Task: estimate the GGA-PBEsol result for a potassium aurate(100) slab in Cmcm (film thickness 6.5 Å).
Answer: IP 3.88 eV

Q: What does HISS give for the (100) surface of NbWMo4 in Cmm2 (4.7 Å film) (remark: doubtful: it includes the strain energy of another functional's geometry)?
A: The specific surface energy is 3.84 J/m².

Task: estimate the HSE12s result for the (010) surface of NbPdSi in Pnma (5.6 Å film).
Answer: computed band gap 0.00 eV

Q: What does LDA give for SnGeSSe in Pm?
A: The computed HOMO-LUMO energy gap ΔEHL is 0.132 eV.

Task: estimate the vdW-DF3-opt1 result for a neutral vacant Sc site (5-fold site) in Sc₈As₃PTe₃ in R3̄m (30-atom cell, μi = μi(pure element)) (remark: doubtful: it includes the strain energy of another functional's geometry).
Answer: formation enthalpy 2.33 eV

Q: What does HSE give for Zn₂GeSiAs₄ in I4̄?
A: The heat of formation is -0.27 eV/atom.

Task: estimate the PBEsol+SOC result for Ni₂PdCo in P4/mmm.
Answer: magnetic moment per atom 0.80 Bohr magnetons per atom

Q: What does LDA give for a neutral vacant Ga site (next to 1 As and 3 P) in Ga₄P₃As in P222₁ (32-atom cell, μi = μi(pure element)) (remark: doubtful: it includes the strain energy of another functional's geometry)?
A: The formation enthalpy is 3.98 eV.

Q: What does r²SCAN give for a substitutional Sn impurity at the As site in a sheet of Co₂AsTe₂ (sublattice concentration 1/7)?
A: The density of states within about 0.4 eV of the Fermi energy is 0.484 states/eV per atom.

Task: estimate the r²SCAN result for Zn₂Ca₂Sr in Cmmm.
Answer: heat of formation -0.19 eV/atom

Task: estimate the TASK result for Re₂S₃Se in P1̄.
Answer: computed band gap 1.23 eV

Q: What does HSE06+D3(BJ) give for a neutral vacant Br site (site 1 of 3) in ZrIBr₂ in Amm2 (32-atom cell, μi = μi(pure element)) (remark: doubtful: it includes the strain energy of another functional's geometry)?
A: The formation enthalpy is 4.36 eV.

Task: estimate the GGA-PBEsol result for Bi₂Sn₂Cs₂I₃Br₉ in P1.
Answer: average electron effective mass 0.66 m_e

Task: estimate the HISS+SOC result for a neutral vacant Pb site (site 1 of 2) in SnCdPb₂Te₄ in R3m (32-atom supercell).
Answer: computed largest spacing between adjacent energy levels near the Fermi level 0.435 eV and computed HOMO-LUMO energy gap ΔEHL 0.177 eV

Q: What does PBEsol+DMFT give for a neutral O vacancy in K2H2MnOF5 in P21/m (44-atom cell) (remark: not the ground state)?
A: The largest persistent d-electron local moment in the paramagnet is 3.918 μ_B and the max. d-shell μ_inst is 3.967 μ_B.

Task: estimate the r²SCAN result for a HfTlS₂Cl(001) slab in P2₁/m (film thickness 8.4 Å).
Answer: IP 6.44 eV

Q: What does r2SCAN+SOC give for In₂ZnAg₄ in C2/m (remark: doubtful: it includes the strain energy of another functional's geometry)?
A: The heat of formation is 0.01 eV/atom.

Q: What does TASK give for Mg₅S₃TeSe in Imm2 (remark: doubtful)?
A: The average electron effective mass is 0.38 m_e.

Q: What does GGA-PBEsol give for Ba substituting for Rb (6-fold site) in Rb3RhH6 in Fm-3m (1 in 12) (remark: doubtful)?
A: The total spin magnetic moment of the cell is 0.333 μ_B and the maximum site-projected spin moment is 0.034 μ_B.

Task: estimate the r²SCAN result for SnPb₄S₄Se in Cm.
Answer: heat of formation -0.63 eV/atom

Task: estimate the r²SCAN result for a Pt₂La₂SbP(112̄0) slab in P3m1 (film thickness 6.6 Å).
Answer: electron affinity 3.56 eV

Task: estimate the PET-MAD-S 1.6 (machine-learned potential) result for Ir₂MoTi₃ in Cmmm.
Answer: mean atomic volume 15.1 Å³/atom

Q: What does r²SCAN give for Ti8CoIr7Rh8 in P2?
A: The mean atomic volume is 14.3 Å³/atom.

Task: estimate the N12 result for a substitutional Ga impurity at the Si site (site 2 of 2) in Ti₅Si₄ in P4₁2₁2 (sublattice concentration 1/16) (remark: doubtful: it includes the strain energy of another functional's geometry).
Answer: substitutional energy 1.13 eV

Task: estimate the r²SCAN result for a substitutional Co impurity at the Ni site in Pb₃NiY₅ in P6₃/mcm (sublattice concentration 1/4).
Answer: substitutional energy 0.75 eV

Q: What does HSE give for a CaKSbI₆(112̄0) slab in P312 (film thickness 7.8 Å)?
A: The IP is 6.88 eV.

Q: What does TM give for an Ag₂AuPt(112̄0) slab in R3̄m (film thickness 4.2 Å) (remark: doubtful)?
A: The density of states within about 0.2 eV of the Fermi energy is 0.587 states/eV per atom.

Q: What does HSE give for Te substituting for Ni in NiO in R-3m (1 in 14)?
A: The total spin magnetic moment of the cell is 0.000 μ_B and the maximum site-projected spin moment is 1.650 μ_B.

Task: estimate the r2SCAN+D3(BJ) result for a sheet of SnGeBi₄Te₈ in Cm (1 monolayer) (remark: doubtful).
Answer: electron affinity 4.83 eV

Q: What does optB88-vdW+U give for a substitutional Sb impurity at the Mg site (site 1 of 2) in MoWMg₂O₆ in R3 (sublattice concentration 1/8)?
A: The density of states within about 0.4 eV of the Fermi energy is 0.284 states/eV per atom, the spin polarization near EF is -71.43 %, the total spin magnetic moment of the cell is 6.943 μ_B and the maximum site-projected spin moment is 2.515 μ_B.

Task: estimate the HSE result for a substitutional H impurity at the O site (2-fold site) in W₂NaRb₃O₈ in P3̄m1 (sublattice concentration 1/16).
Answer: computed largest spacing between adjacent energy levels near the Fermi level 3.486 eV, computed HOMO-LUMO energy gap ΔEHL 2.135 eV, total spin magnetic moment of the cell 1 μ_B and maximum site-projected spin moment 0.277 μ_B

Q: What does GGA-PBEsol give for a neutral vacant P site (next to 3 Hf and 6 Ti) in TiHfP in P31m (27-atom cell, μi = μi(pure element))?
A: The formation enthalpy is 4.45 eV.